First-principles data

Compound  Space group  Theory  Result
Pb2SnAs2S6  P-3  r²SCAN+rVV10  Pb 6s PDOS per atom integrated over occupied states 2.0; band center ε_6s − E_VBM of occupied Pb states -8.09 eV; Pb 6p PDOS per atom integrated over occupied states 1.5; Sn 5s PDOS per atom integrated over occupied states 1.9; band center ε_5s − E_VBM of occupied Sn states -5.77 eV; Sn 5p PDOS per atom integrated over occupied states 1.6
CrLi4O4  Cmcm, No. 63  r²SCAN+U  Cr 3d PDOS per atom integrated over occupied states 4.0; band center ε_3d − E_VBM of occupied Cr states -3.86 eV; O 2p PDOS per atom integrated over occupied states 5.2; band center ε_2p − E_VBM of occupied O states -3.76 eV
CsCuPS4  I4/mcm  r²SCAN+rVV10  Cs 5p PDOS per atom integrated over occupied states 6.0; band center ε_5p − E_VBM of occupied Cs states -8.07 eV; Cu 3d PDOS per atom integrated over occupied states 9.5; band center ε_3d − E_VBM of occupied Cu states -2.82 eV; P 3p PDOS per atom integrated over occupied states 2.8; S 3p PDOS per atom integrated over occupied states 4.7
Ba3CrHf2O9  C2/m, No. 12  r²SCAN+U  Ba 5p PDOS per atom integrated over occupied states 5.9; band center ε_5p − E_VBM of occupied Ba states -10.61 eV; Cr 3d PDOS per atom integrated over occupied states 3.9; band center ε_3d − E_VBM of occupied Cr states -2.86 eV; Hf 5d PDOS per atom integrated over occupied states 1.8; band center ε_5d − E_VBM of occupied Hf states -3.20 eV
Ga3In5Mg3  P-62m, No. 189  r2SCAN  In 5s PDOS per atom integrated over occupied states 1.3; occupied In 5s band center relative to the Fermi level -5.12 eV; In 5p PDOS per atom integrated over occupied states 2.2; occupied In 5p band center relative to the Fermi level -3.16 eV; Ga 4s PDOS per atom integrated over occupied states 1.3; occupied Ga 4s band center relative to the Fermi level -6.01 eV
ErS6Sb2Tl3  C2/m, No. 12  r²SCAN+rVV10  Tl 6s PDOS per atom integrated over occupied states 1.9; band center ε_6s − E_VBM of occupied Tl states -4.51 eV; Tl 6p PDOS per atom integrated over occupied states 1.0; Er 5d PDOS per atom integrated over occupied states 1.8; Sb 5s PDOS per atom integrated over occupied states 1.9; band center ε_5s − E_VBM of occupied Sb states -7.81 eV
C25H35NO4  P1  r²SCAN+rVV10  N 2p PDOS per atom integrated over occupied states 3.4; band center ε_2p − E_VBM of occupied N states -5.48 eV
O6Ru2Yb  P-31m, No. 162  r2SCAN  O 2p PDOS per atom integrated over occupied states 4.8; band center ε_2p − E_VBM of occupied O states -4.07 eV
CaFe4Sb12  Im-3  r2SCAN  Fe 3d PDOS per atom integrated over occupied states 7.0; occupied Fe 3d band center relative to the Fermi level -1.80 eV; Sb 5s PDOS per atom integrated over occupied states 1.7; occupied Sb 5s band center relative to the Fermi level -9.35 eV; Sb 5p PDOS per atom integrated over occupied states 3.4; occupied Sb 5p band center relative to the Fermi level -3.13 eV
CdF7MoTl  Cmcm, No. 63  r²SCAN+U  Mo 4d PDOS per atom integrated over occupied states 3.4; band center ε_4d − E_VBM of occupied Mo states -3.66 eV; F 2p PDOS per atom integrated over occupied states 5.6; band center ε_2p − E_VBM of occupied F states -4.02 eV
AgCo5Y12  Immm, No. 71  r2SCAN  Y 4d PDOS per atom integrated over occupied states 2.1; occupied Y 4d band center relative to the Fermi level -1.43 eV; Co 3d PDOS per atom integrated over occupied states 7.9; occupied Co 3d band center relative to the Fermi level -1.92 eV; Ag 4d PDOS per atom integrated over occupied states 9.8; occupied Ag 4d band center relative to the Fermi level -4.76 eV
Al4HfNi2Zn  I4/mmm, No. 139  r2SCAN  Al 3p PDOS per atom integrated over occupied states 2.4; occupied Al 3p band center relative to the Fermi level -3.96 eV